Within r²SCAN+rVV10, the (110) facet of orthorhombic NdTiBi3 (space group Pbcm) is found to have a work function Φ of 4.32 eV.

The (121) facet of orthorhombic SrMg5Sn2 (space group Immm) was studied in DFT (r2SCAN), where its work function Φ equals 3.73 eV.

The (001) facet of tetragonal ZrMoN (space group P4/nmm) was studied in DFT (r2SCAN), where its work function Φ equals 2.80 eV.

Within DFT (r2SCAN), the (010) surface of MgCoGa (space group Cmcm) is found to have a work function Φ of 4.02 eV.